Computed values

a-HfO2 with a surface OH coverage of 6.7 per nm², reaction [C5HF6O2]* + HfCl4 → Cl* + [C5HF6O2]HfCl3* at a full inhibitor layer of hexafluoroacetylacetone (enol) (bound by Hhfac + OH* → C5HO2F6* + H2O; 2.5 per nm²), less one molecule per cell,, simulation cell cross-section 1.19 nm²; rev-vdW-DF2//r2SCAN+rVV10 (remark: not checked against measurements; in the adsorbed product the ligand only bridges to the surface; one patch of a glass that a learned potential made; the reference layer relaxed to a lower form); reaction energy from the separated reactants to the adsorbed products -0.94 eV
clean Cu(111), tricarbonyl(1,3-cyclohexadiene)ruthenium adsorbed on a full inhibitor layer of acetylacetone (enol) (bound by Hacac → C5H7O2* + ½ H2; 2.7 per nm²), 1.48 nm² supercell, gas pressure 10 Pa; transition-state theory on optB88-vdW//r2SCAN+rVV10 (remark: not checked against measurements; the inhibitors move aside, over an unknown barrier; with estimated vibrations); log10(θ) at adsorption-desorption equilibrium for the intact molecule, 250 °C, reactions ignored -10.3
clean W(110), reaction CH3S* + H2 → MeSH + H* at a full inhibitor layer of methanethiol (bound by MeSH → CH3S* + ½ H2; 8.1 per nm²), 1.48 nm² supercell, gas pressure 10 Pa; transition-state theory on r2SCAN+rVV10 (remark: this method missed its lab check on layers' densities and losses; a higher saddle may lie on the way); Arrhenius E_a of the reaction from the adsorbed state at 250 °C 1.32 eV; log₁₀ of the Arrhenius prefactor for the surface reaction starting from the adsorbed state, in s⁻¹, at 250 °C 11.0; log10 of the forward rate constant from the adsorbed state (s⁻¹) at 250 °C -1.7; base-10 logarithm of the reverse rate coefficient in s⁻¹ at 250 °C 6.0; decadic logarithm of the reaction probability per incident molecule at 250 °C -14.9
AlN(0001), with NH2 on three in four of the top Al atoms and NH3 on the rest, carrying the product of Mo(cht)(CO)3 → Mo(cht)(CO)2* + CO, H2 adsorbed, 1.00 nm² cell; transition-state theory on HSE06-D3(BJ)//r2SCAN+rVV10 (remark: not checked against measurements; the polar slab has an unscreened field); activation energy of non-dissociative desorption at 250 °C (Arrhenius) 0.01 eV; log10 of the rate coefficient for molecular desorption in s⁻¹ at 150 °C 12.2; log10 of the rate coefficient for molecular desorption in s⁻¹ at 250 °C 12.3; log10 of the rate coefficient for molecular desorption in s⁻¹ at 350 °C 12.3; log10 of the rate coefficient for molecular desorption in s⁻¹ at 450 °C 12.2
amorphous WO3, OH coverage 4.1 nm⁻² (native WOx model), HfCl4 adsorbed on a full inhibitor layer of 3-hexyne (bound by hexyne + H* → C6H11*; 2.7 per nm²), less one molecule per cell,, simulation cell cross-section 1.46 nm²; HSE06-D3(BJ)//r2SCAN+rVV10 (remark: not checked against measurements; one patch of a glass that a learned potential made; the adsorbed precursor has a lower state, perhaps behind a barrier); molecular adsorption energy, E(surface + molecule) − E(surface) − E(molecule) -0.93 eV
amorphous MoO3 surface bearing 4.1 OH groups per square nanometer, a model of the native oxide on Mo metal, reaction Hf(MeCp)2Me2 → Hf(MeCp)2Me* + Me* (Hf(MeCp)2Me2 = dimethylbis(methylcyclopentadienyl)hafnium), 1.46 nm² supercell, gas pressure 10 Pa; transition-state theory on rev-vdW-DF2//r2SCAN+rVV10 (remark: this method missed its lab check on sticking probabilities; an upper limit; from a constrained structure, not a true saddle; one patch of a glass that a learned potential made; the product can fall back, so it assumes a further step that takes 1 s; with estimated vibrations); log10 of the site-normalized net reaction rate in s⁻¹ at 150 °C, with competing channels neglected -3.5; log10 of the site-normalized net reaction rate in s⁻¹ at 250 °C, with competing channels neglected -3.2; log10 of the site-normalized net reaction rate in s⁻¹ at 350 °C, with competing channels neglected -3.1; log10 of the site-normalized net reaction rate in s⁻¹ at 450 °C, with competing channels neglected -4.3
NiSi(010) without adsorbates, in the Pnma convention that takes b as the shortest axis, reaction MoCl5 → MoCl4* + Cl* at a full inhibitor layer of (dimethylamino)trimethylsilane (bound by SiMe3(NMe2) → SiC5H14N* + ½ H2; 0.9 per nm²), simulation cell cross-section 1.13 nm²; rev-vdW-DF2//r2SCAN+rVV10 (remark: not checked against measurements; an unconfirmed saddle; the slab has a lower form); E_a from the adsorbed state 0.20 eV
bare cubic TaN(100), distorted, Mo(C6H6)2 adsorbed, simulation cell cross-section 1.54 nm²; transition-state theory on r2SCAN+rVV10 (remark: not checked against measurements; a lower, reacted state exists; a structure isn't fully relaxed; the ideal slab's distortion is peculiar to this cell); activation energy of non-dissociative desorption at 250 °C (Arrhenius) 1.12 eV; log₁₀ of the Arrhenius prefactor for desorption of the intact molecule, in s⁻¹, at 250 °C 16.6; log10 of the rate coefficient for molecular desorption in s⁻¹ at 150 °C 3.2; log10 of the rate coefficient for molecular desorption in s⁻¹ at 250 °C 5.8; log10 of the rate coefficient for molecular desorption in s⁻¹ at 350 °C 7.5; log10 of the rate coefficient for molecular desorption in s⁻¹ at 450 °C 8.7
Mo(110) surface covered by half a monolayer of oxygen on triply coordinated sites in a (2×1) pattern, tetrakis(dimethylamido)hafnium adsorbed on a full inhibitor layer of aniline (bound by aniline → C6H6N* + ½ H2; 3.9 per nm²), 1.82 nm² supercell, gas pressure 10 Pa; transition-state theory on optB88-vdW//r2SCAN+rVV10 (remark: not checked against measurements; with estimated vibrations); log10(θ) at adsorption-desorption equilibrium for the intact molecule, 250 °C, reactions ignored -6.7
bare Ru(0001), inhibitor layer of imidazole (bound by imidazole → C3H3N2* + ½ H2), 1.57 nm² cell; optB88-vdW//r2SCAN+rVV10 (remark: r2SCAN+rVV10 missed its lab check on layers' densities and losses; this form may be reached only by further steps); saturated surface coverage, with filling stopped when sites run out or the energy gain per further molecule is more than 1.5 eV below that of the first 4.4 molecules per nm²
a-SiO2 with a surface OH coverage of 4.1 per nm², HfCl4 adsorbed on a full inhibitor layer of (dimethylamino)dimethyl(octyl)silane (bound by SiMe2(nOct)(NMe2) + H* → SiC10H23* + C2H7N; 2.8 per nm²), simulation cell cross-section 1.45 nm²; r2SCAN+rVV10 (remark: one patch of a glass that a learned potential made; the slab has a lower form); shortest distance from the molecule's Hf to an inhibitor's H 3.43 Å; vertical distance of the precursor's Hf above the undisturbed layer's highest heavy atom -2.6 Å; net Bader charge of the adsorbed molecule 0.01 e
clean TiN(100) surface, reaction [C2H2N3]* + Mo(CO)6 → [C2H2N3]Mo(CO)5* + CO at a full inhibitor layer of 1,2,4-triazole (bound by triazole → C2H2N3* + ½ H2; 5.6 per nm²), 1.78 nm² supercell, gas pressure 10 Pa; transition-state theory on r2SCAN+rVV10 (remark: not checked against measurements; from a constrained structure, not a true saddle; with estimated vibrations); Arrhenius E_a of the reaction from the adsorbed state at 250 °C 1.17 eV; log₁₀ of the Arrhenius prefactor for the surface reaction starting from the adsorbed state, in s⁻¹, at 250 °C 10.6; log10 of the forward rate constant from the adsorbed state (s⁻¹) at 250 °C -0.6; base-10 logarithm of the reverse rate coefficient in s⁻¹ at 250 °C 5.4; decadic logarithm of the reaction probability per incident molecule at 250 °C -11.7